{"formula": "half-Heusler MgNiBi", "sg": "F-43m", "xc": "DFT (LDA)", "formation energy [eV/atom]": -0.27}